First-principles data

gaseous AgF2 (name: silver difluoride) was studied in B2GP-PLYP-D3(BJ)//ωB97X-D3(BJ) (remark: not checked against measurements), where its vertical electron affinity equals 4.44 eV, its adiabatic electron affinity equals 4.64 eV and its anion vertical detachment energy equals 4.97 eV.
Within CCSD(T)//ωB97X-D3(BJ), gaseous CHI (name: iodomethylene) (remark: not checked against measurements; a ground state's spin is unsure; spin-contaminated) is found to have a vertical electron affinity of 1.44 eV and an adiabatic electron affinity of 1.71 eV.